At the rev-vdW-DF2 level, the reaction CHCO* → CH* + CO* on Ir(100) (remark: not checked against measurements) shows an energy of reaction with all species adsorbed separately of -1.29 eV.

According to optB88-vdW//rev-vdW-DF2, CH3I_ads → CH3_ads + I_ads on aluminum-terminated Ni2Al3(10-11) (remark: not checked against measurements) has an energy of reaction with all species adsorbed separately of -2.44 eV.

At the rev-vdW-DF2 level, HCOOH(ads) → COOH(ads) + H(ads) on Ru(0001) at an O precoverage of 5.9 nm⁻² (1.02 nm² cell) (remark: not checked against measurements) shows an energy of reaction with all species adsorbed separately of -0.05 eV.

According to rev-vdW-DF2, the reaction Cu(cod)* → Cu* + cod* on Al/Cu-terminated θ-CuAl2(101) (cod: 1,5-cyclooctadiene) (remark: this method puts whole depositions too far uphill) has an energy of reaction with all species adsorbed separately of 0.05 eV.

According to rev-vdW-DF2, the reaction HCOOH* → HCO* + OH* on Rh(211) precovered with 1.7 (Cp) per nm² (1.78 nm² cell) (remark: not checked against measurements; the search may have missed a lower arrangement of the layer) has an energy of reaction with all species adsorbed separately of -0.53 eV.